Calculated properties

GaCr2VO6 [R3] by r2SCAN+rVV10 → energy of formation -2.43 eV/atom
BiXeF9 [P1] by r2SCAN+D4 → energy of formation -1.38 eV/atom
CP2O3NF3 [P1] by r2SCAN+D4 → energy of formation -1.75 eV/atom
BaPd5Pb3 [Cmcm] by r2SCAN → energy of formation -0.42 eV/atom
ScPt2Cu [Fm-3m] by r2SCAN → energy of formation -0.82 eV/atom
disilicon dinitride oxide (Si2ON2) [Pbca] by PBE → energy of formation -1.59 eV/atom; vs measured: Si2ON2 (sinoite, Cmc21): formation enthalpy -887.5 kJ/mol (298.15 K)
K2LiAlF6 [P-3m1] by r2SCAN0 → energy of formation -3.57 eV/atom
SrCaAu2Si2 [P-3m1] by r2SCAN → energy of formation -0.70 eV/atom
sodium bismuth fluoride (NaBiF4) [Pmmn] by HSE06 → energy of formation -2.54 eV/atom
BaPt2Ge2 [P4/nmm] by PBE → energy of formation -0.76 eV/atom
BaMgAu [P-62m] by PBE → energy of formation -0.56 eV/atom
TlAl3Te5 [Cc] by r2SCAN → energy of formation -0.55 eV/atom
BaAgCuO4 [Amm2] by r2SCAN+rVV10 → energy of formation -1.24 eV/atom
Na2PdC2 [Pnnm] by r2SCAN → energy of formation -0.02 eV/atom
Sr2YBiO6 [P21/c] by PBE → energy of formation -2.43 eV/atom
Li7CuFe2O10 [P-1] by r2SCAN+U → energy of formation -1.71 eV/atom
Sr3Lu4O9 [C2/m] by r2SCANh → energy of formation -3.52 eV/atom
Zr2CuAl3 [P63/mmc] by r2SCAN → energy of formation -0.56 eV/atom
RbAgC2 [P-6m2] by r2SCAN → energy of formation 0.38 eV/atom
KCoS2 [I-42d] by r2SCAN → energy of formation -0.80 eV/atom
KCr(CO3)2 [R-3] by r2SCAN+U → energy of formation -1.92 eV/atom
V4Mo2O13 [C2/m] by r2SCAN → energy of formation -2.40 eV/atom
VRh2Zn [Fm-3m] by PBE → energy of formation -0.41 eV/atom
CrRuF8 [P-1] by r2SCAN+U → energy of formation -2.26 eV/atom